formula	symmetry	case	functional	remark	result
gaseous LaCl2(NEtMe)⁺	-	doublet, cation of: dichloro(ethylmethylamido)lanthanum	ωB97X-D3(BJ)	-	charge on the La atom from Hirshfeld population analysis (HPA) 1.02 e; Hirshfeld charge on each Cl atom -0.25 e; sum of Hirshfeld atomic charges over the ethylmethylamido ligand 0.49 e; integrated spin density on the La atom (Hirshfeld partitioning) 0.03; unpaired spin population on each chlorine from Hirshfeld analysis 0.00; ethylmethylamido Hirshfeld spin population 0.96
V_O in a-In-Zn-O (In:Zn = 1:3)	-	realization no. 7 of the 153-atom cell	HISS	a learned potential made the glass; not checked against measurements	+2/0 transition level depth below the conduction band edge, from the global-minimum site of each charge state -0.03 eV
3-atom Cu cluster on bare bixbyite In2O3(111)	-	lowest-energy structure lying parallel to the surface	r2SCAN+rVV10	-	shortest intracluster Cu–Cu distance 2.30 Å; min. distance to a surface oxygen atom 1.87 Å; cluster charge by Bader (QTAIM) partitioning 0.68 e; net Hirshfeld spin moment of the cluster 0.0 Bohr magnetons; cluster adhesion energy referenced to the unrelaxed gas-phase cluster in its supported shape (positive means bound) 4.95 eV
pair of neutral Ni and W atoms in vacuum	-	lowest potential curve found, separated-atom asymptote set to zero	scalar-relativistic MP2	not checked against measurements; lacks spin-orbit coupling, which matters here; less sure, as one determinant describes the pair poorly; far from CCSD(T), as second order isn't enough	energy relative to the separated atoms at R = 1.6 Å 2.702 eV
amorphous InGaO_x (In/Ga = 1/1)	-	O atom (bonded to 2 In and 1 Ga; 2.60 Å from the defect) at an O vacancy holding one H (charge +1; as H on metal; the missing O was bonded to 2 In and 2 Ga; nearest metals In at 2.2 Å, Ga at 2.4 Å, Ga at 2.4 Å, In at 2.8 Å and Ga at 3.4 Å)	HSE06 on r2SCAN geometries	such values missed their lab check; a learned potential made the glass	¹⁷O quadrupole coupling constant (C_Q) 5.92 MHz
amorphous phase of In-Ga-Zn-O with 1:1:2 cation stoichiometry	-	Zn atom (bonded to 4 O; 3.01 Å from the defect) at an O vacancy holding one H (charge -1; as H on metal; the missing O was bonded to 2 Ga and 1 Zn; nearest metals Ga at 1.6 Å, Zn at 2.0 Å, In at 3.0 Å, Zn at 3.2 Å and Zn at 3.4 Å)	r²SCAN	not checked against measurements; a learned potential made the glass; it may ionize in a larger cell; metals trap two of the electrons, and in HSE06 such forms are almost never as stable as charge +1; includes a lasting rearrangement of the glass; without the cell's charged background, about 0.2 eV higher per unit of positive charge; with the core hole its sign may differ	Zn 1s binding energy shift in the initial-state approximation, relative to the Zn mean in the pristine film 0.08 eV; initial-state Zn 1s core-level binding energy shift relative to the same atom in the defect-free structure 0.09 eV
N on O's site in amorphous In-Ga-Zn oxide (In:Ga:Zn = 1:2:1)	-	at an O site originally bonded to Ga at 1.82 Å, Ga at 1.87 Å, In at 2.08 Å	HISS	a learned potential made the glass; not checked against measurements, and a related check on crystals missed; a single hole may be bound too weakly; one site in one model	E_CBM - E(+/0) 2.40 eV; E_CBM - E(0/-) 0.83 eV; E(+/0) - E_VBM 1.28 eV; E(0/-) - E_VBM 2.86 eV
Ti replacing Si at the coincidence-lattice interface between Si-terminated CoSi2(111) and Ta-terminated TaN(0001) in the WC structure	-	areal solute density 1/0.86 nm⁻², commensurate 7:12 surface cells, θ = 10.9°, ε(TaN) = -2.2%, -2.2%	RPBE	the same calculation in r2SCAN missed its lab check; an idealized interface, with no sites tried inside the TaN; the conductor would break within itself first	Δ(2γ_int) per solute atom in the Rice-Wang model, solute on the CoSi2 fracture surface (negative = embrittling) 0.33 eV
bare Ru(0001)	-	RuO4 adsorbed on a full inhibitor layer of butylphosphonic acid (bound by BuPO3H2 → PC4H10O3* + ½ H2; 5.7 per nm²), 1.57 nm² cell	transition-state theory on r2SCAN+rVV10	not checked against measurements; each molecule is taken to wait as the bound ion; the adsorbed precursor is ionized, so this holds only at about one per cell; the reference layer relaxed to a lower form; with estimated vibrations	activation energy of non-dissociative desorption at 250 °C (Arrhenius) 1.03 eV; log10 of the prefactor of molecular desorption in s⁻¹ at 250 °C 15.4; log10 k_des (k_des in s⁻¹) for desorption of the intact molecule at 150 °C 3.1; log10 k_des (k_des in s⁻¹) for desorption of the intact molecule at 250 °C 5.5; log10 k_des (k_des in s⁻¹) for desorption of the intact molecule at 350 °C 7.1
substrate-free Hf0.5Zr0.5O2 film with a thickness of 6 cation layers, cut parallel to the (001) plane of the polar Pca21 crystal	-	alternating hafnium and zirconium planes, polar c axis, 2 H2O taken up for every 26 Å² of each face, faces designated by the polarization as cut	LDA on r2SCAN+rVV10 geometries	not checked against measurements; the film left that phase as it relaxed, and what it became depends on the search; sensitive to the arrangement of H	E_vac at the face with positive polarisation charge referenced to E_vac at the face with negative polarisation charge 0.00 eV
gas-phase dissociative ionization e⁻ + Rh(Me-amd)2 → Rh(Me-amd)⁺ + Me-amd + 2 e⁻	-	Me-amd: N,N'-dimethylacetamidinato	PBE0-D3(BJ)//ωB97X-D3(BJ)	not checked against measurements	thermodynamic energy threshold E_thr at 0 K 10.12 eV
epitaxial Cu strained to the in-plane lattice of Os(0001)	-	-	PBEsol	the same calculation in r2SCAN+rVV10 missed its lab check on wetting	ΔEf (ML 1) per atom vs. unstrained bulk metal, negative for wetting -0.24 eV; formation energy per atom of monolayer 2 relative to the unstrained bulk metal 0.05 eV; formation energy per atom of monolayer 3 relative to the unstrained bulk metal 0.09 eV; change in surface energy on adding the first monolayer, relative to the bulk metal -0.60 J m-2; first-layer binding energy per atom with respect to isolated gas-phase atoms (positive if bound) 4.32 eV; energy cost per atom of placing the first monolayer in the second layer, with the substrate's top layer above it 1.11 eV
LaAu	#62	relaxed using the r2SCAN functional, b the shortest axis and a the longest	HSE06 + Boltzmann transport with a constant relaxation time	the same calculation in r2SCAN missed its lab check on Hall coefficients for a constant mean free path; a component's sign depends on the scattering that is assumed	ordinary low-field Hall coefficient RH for B ∥ a at 295 K (negative for electrons) 2.73 ×10⁻¹⁰ m³/C; ordinary low-field Hall coefficient RH for B ∥ b at 295 K (negative for electrons) -5.51 ×10⁻¹⁰ m³/C; RH (ordinary, B → 0, B ∥ c, T = 295 K, negative if electron-like) -9.59 ×10⁻¹⁰ m³/C; orientation-averaged normal Hall coefficient at 295 K (low field, negative for n-type conduction) -4.12 ×10⁻¹⁰ m³/C
Ag	Fm-3m	Re on Ag's site	PBEsol	this method missed its lab check	V_rel -2.5 Å^3; formation energy sensitivity to equibiaxial tensile strain in the (111) plane, ∂E_form/∂ε 21 meV/%; strain derivative of the defect formation energy under uniaxial tension along [100] 3 meV/%
C solute at the Rh Σ5(210)[001] STGB (fcc)	-	interstitial solute, areal density 1.24 nm⁻²	PBEsol + Landauer transport	the same calculation in r2SCAN missed its lab check on pure metals' clean boundaries	solute-induced increase in specific grain boundary resistance 0.020 fΩ m²; resistance–area product (RA) 0.338 fΩ m²; electron reflection coefficient R (mean) 44.2 %; G/A (Landauer) 1.306 ×10¹⁵ S/m²
amorphous phase of In-Ga-Zn-O with 2:1:2 cation stoichiometry	-	In atom (bonded to 5 O; 3.82 Å from the defect) at interstitial H (charge -1; as H on metal; nearest metals Zn at 1.8 Å, In at 1.9 Å, Zn at 2.4 Å, In at 3.3 Å and Zn at 3.4 Å)	HSE06 on r2SCAN geometries	such values missed their lab check, which had only other elements; a learned potential made the glass; usually not the lowest form at this charge	QCC C_Q for In-115 201 MHz
the aqueous oxidation of the Si-Si bond of SiH(GeH3)2-SiH3 (a cluster model of SiGe) by H2O2	-	3 further explicit waters, etchant at 1 mol/L, one-step oxidation	LC-ωPBE-D3(BJ)/SMD//B3LYP-D4	this method missed its lab check	free energy of the pre-reaction complex with respect to the isolated reactants at 25 °C 27.8 kJ mol⁻¹; Gibbs energy of the transition state relative to the separated reactants (2 Si-O bonds form, Si-Si breaks, O-O breaks and 4 H transfers, 25 °C) 153.2 kJ/mol; product-complex free energy at 25 °C, referenced to the free reactants -445.9 kJ mol⁻¹
β-molybdenum monoboride	-	DFT-r2SCAN optimised structure, c0 < a0 < b0	r²SCAN	-	Fermi velocity averaged over the Fermi surface 7.00 ×10⁵ m/s
gaseous SiH3(NEt2)	-	name: (diethylamino)silane	ωB97M-V//ωB97X-D3(BJ)	-	nitrogen 2p content of the orbital vacated by vertical electron removal 68 %; hydrogen 1s content of the orbital vacated by vertical electron removal 18 %; carbon 2p content of the orbital vacated by vertical electron removal 10 %; r.m.s. radius of the orbital that loses an electron on vertical ionisation 1.7 Å
pair of neutral S and Tl atoms in vacuum	-	lowest-energy electronic solution found, head-on encounter, energy as ECM	scalar-relativistic ωB97M-V	not checked against measurements	minimum internuclear distance at a collision energy of 300 eV 0.848 Å; minimum internuclear distance at a collision energy of 1000 eV 0.609 Å; minimum internuclear distance at a collision energy of 3000 eV 0.4257 Å
Σ59 (553)[1-10] symmetric tilt grain boundary in fcc Au	-	-	LAK + Landauer transport	the same calculation in r2SCAN missed its lab check	resistance–area product (RA) 0.281 fΩ m²; electron reflection coefficient R (mean) 19.6 %; G/A (Landauer) 0.6974 ×10¹⁵ S/m²
Al_Mo in free-standing monolayer 2H-MoS2	-	-	HSE06	a lower bound, as the guest's own compounds aren't counted; not checked against measurements	ΔEf, neutral charge state, Mo-rich, Al supplied by fcc Al 3.44 eV; ΔEf, neutral charge state, S-rich, Al supplied by fcc Al 0.51 eV
amorphous SiO2 surface with 4.1 OH nm⁻²	-	etch step (*O)2SiF(OH) + H2O(g) → (*O)SiF(OH)2 + *OH (H2O breaking the Si-O back bond), bonded neighbors of one Si in the initial state: F (1.59 Å), O (1.59 Å), O (1.61 Å), O (1.63 Å), lateral cell area 1.45 nm²	ωB97M-V//r2SCAN+rVV10 with a CCSD(T) cluster correction	r2SCAN+rVV10 missed its lab check on barriers; one patch of a glass that a learned potential made; one site of one small amorphous model; the reference surface relaxed to a lower form; the surface is metastable, as it has a lower form	reaction barrier with respect to the adsorbed reactant 1.57 eV; transition state energy with respect to the separated reactants 0.83 eV; transition-state energy relative to the final state, ETS − EFS 0.91 eV
β-silicon nitride	-	nitrogen vacancies, orientation-averaged, defect conc. 1E20/cm3, N site (Wyckoff 6h), net charge +1, excl. carrier scattering of phonons	HSE06 (partly with r2SCAN force constants) + T-matrix and Boltzmann transport	the same calculation in r2SCAN missed its lab check on dopants that give free carriers; the defect's scattering is probably a little low; this method makes the pure crystal's conductivity far too high; a lower structure may have been missed; this charge state may not be the stable one	lattice contribution to thermal conductivity at 300 K including boundary scattering with Lb = 20 nm 18.7 W/m·K; lattice contribution to thermal conductivity at 300 K including boundary scattering with Lb = 100 nm 35.6 W/m·K; lattice contribution to thermal conductivity at 300 K including boundary scattering with Lb = 1000 nm 56.6 W/m·K
gaseous NiCl2(NH3)⁻	-	anion of: amminedichloronickel	ωB97M-V//ωB97X-D3(BJ)	-	spin multiplicity of the ground state 2
pair of neutral He and Mn atoms in vacuum	-	lowest electronic state found, classical scattering, repulsive part of the potential, vs. center-of-mass energy	scalar-relativistic r2SCAN	not checked against measurements	cross section for momentum transfer at an energy of 100 eV 1.19 Å²; cross section for momentum transfer at an energy of 300 eV 0.563 Å²; cross section for momentum transfer at an energy of 1000 eV 0.221 Å²; cross section for momentum transfer at an energy of 3000 eV 0.0742 Å²
pair of neutral Ni and Rb atoms in vacuum	-	lowest potential curve found, separated-atom asymptote set to zero	scalar-relativistic LDA	not checked against measurements	energy relative to the separated atoms at R = 2 Å -1.362 eV; energy relative to the separated atoms at R = 2.2 Å -1.578 eV; energy relative to the separated atoms at R = 2.4 Å -1.790 eV
reaction AsOF(g) + e⁻ → AsF⁻(g) + O(g)	-	-	ωB97M-V//ωB97X-D3(BJ)	not checked against measurements	thermodynamic energy threshold E_thr at 0 K 4.44 eV
gas-phase dissociative electron attachment e⁻ + YCl3(NCMe) → YCl2(NCMe) + Cl⁻	-	NCMe: acetonitrile	r2SCAN-D4//ωB97X-D3(BJ)	not checked against measurements	thermodynamic energy threshold E_thr at 0 K 1.45 eV
amorphous In-Ga oxide (In:Ga = 3:1)	-	In atom (bonded to 5 O at 2.09 to 2.20 Å), defect-free, quenched sample 3	LAK on r2SCAN geometries	such values missed their lab check, which had only other elements; a learned potential made the glass; the sign means little, as η is near 1	QCC C_Q for In-115 102 MHz
hydroxylated wurtzite ZnO(0001) slab carrying 5.6 bridging OH groups per square nanometer	-	band of the bend of OH bonded to three Zn (the higher in wavenumber of 2 such; one mode per cell) at the reacting site after the step O-H* + MoO2Cl2 → O-MoO2Cl* + HCl, simulation cell of 1.1 nm²	PBEsol	such values missed their lab check in r2SCAN+rVV10; the slab has an unscreened polarization field; the product may have lower forms	wave number (harmonic) 704 1/cm
wurtzite GaN with 33.3% Sc on the cation sublattice, the Sc atoms occupying only every other basal plane	-	Ga32Sc16N48 supercell, cell relaxed to zero stress, no domain walls	LDA	not checked against measurements	piezoelectric coefficient e33 1.35 C/m2; piezoelectric coefficient e31 -0.45 C/m2; piezoelectric coefficient e15 -0.32 C/m2; thin-film piezoelectric stress constant e31,f (clamped) -1.10 C/m2